We ran HSE06 on CsSnIO<sub>6</sub> (space group P312) and found that its theoretical smallest direct band-gap energy E<sub>g</sub>,dir is 4.37 eV.
We ran r2SCAN on Na<sub>7</sub>NbSiS<sub>8</sub> (space group P-4) and found that its E<sub>f</sub> is -1.25 eV atom⁻¹.